DFT results

## hexagonal LaCu₂(101̄1) deposited on cubic BaSnO₃(100)
r2SCAN+rVV10 with HSE06 band edges results
remark: this method failed a lab check: a barrier's change between two metals on one substrate
Schottky barrier Φn: -0.533 eV
Schottky barrier Φp: 3.12 eV

## monoclinic Pt₃Si(101̄)/cubic ZnS(110)
r2SCAN+rVV10 results
shortest interfacial contact distance: 2.16 Å
interfacial dipole energy: -0.169 eV

## hexagonal MoC(101̄0)/cubic BaSnO₃(110), coincidence cell 2
r2SCAN+rVV10 results
remark: this method failed a lab check: work of separation
work of separation W_sep: 1.84 J/m2

## hexagonal YCu₅(101̄0) deposited on hexagonal GaN(101̄0)
r2SCAN+rVV10 with HSE06 band edges results
remark: this method failed a lab check: a barrier's change between two metals on one substrate
Schottky barrier Φn: 0.826 eV
Schottky barrier Φp: 2.37 eV

## cubic SrPd₂(100)/orthorhombic CaZrO₃(010), coincidence cell 2
r2SCAN+rVV10 results
shortest interfacial contact distance: 2.13 Å
interfacial dipole energy: 0.328 eV

## cubic Fe(110)/cubic GaN(110), coincidence cell 2
r2SCAN+rVV10 results
remark: this method failed a lab check: work of separation
work of separation W_sep: 2.42 J/m2

## BeGa2SnP4 in I-4, (211) surface
r2SCAN results
surface energy per unit area: 1.09 J/m2

## cubic SrCl₂(111)/trigonal Mg₄Nb₂O₉(0001) heterojunction
r2SCAN+rVV10 with HSE06 band edges results
hole barrier from SrCl₂ into Mg₄Nb₂O₉: 1.23 eV
electron barrier from Mg₄Nb₂O₉ into SrCl₂: 2.64 eV